Al on Si's site next to Si on N's site in β-Si3N4 in P63/m (on the N site with 3 Si neighbours at a mean 1.74 Å, net spin 0 μB at charge 0 and 1 μB at charge -1, in a metastable form at charge 0) was studied in HISS (remark: a lower electronic state was found; one charge is never the lowest (negative U); the pair isn't bound at some charges; such values missed their lab check), where its vertical emission energy for radiative electron capture at charge state 0 equals 1.75 eV, its E_abs for electron photoemission to the conduction band from q = -1 (vertical) equals 4.51 eV, its vertical PL energy, valence band hole captured by the defect at q = -1 equals 2.12 eV and its vertical optical transition energy for hole ionization at q = 0 equals 4.87 eV.